{"formula": "NbC (100)/LaSn3 (100)", "xc": "r2SCAN+rVV10", "work of separation (WoS) [J/m²]": 1.56, "minimum atom–atom distance between film and substrate [Å]": 2.31, "Φ(NbC) − Φ(LaSn3) [eV]": 0.448}
{"formula": "PbTe (100)/NaScO2 (10-14)", "xc": "r2SCAN+rVV10", "work of separation (WoS) [J/m²]": 0.445, "minimum atom–atom distance between film and substrate [Å]": 2.63, "interface dipole Δ [eV]": 1.23}
{"formula": "Cu (111)/YSi (010)", "xc": "r2SCAN+rVV10", "work of separation (WoS) [J/m²]": 2.36, "minimum atom–atom distance between film and substrate [Å]": 2.50, "Φ(Cu) − Φ(YSi) [eV]": 2.54}
{"formula": "SbI3 (0001)/MgBr2 (0001)", "xc": "r2SCAN+rVV10", "work of separation (WoS) [J/m²]": 0.164, "minimum atom–atom distance between film and substrate [Å]": 3.79, "interface dipole Δ [eV]": 0.0855}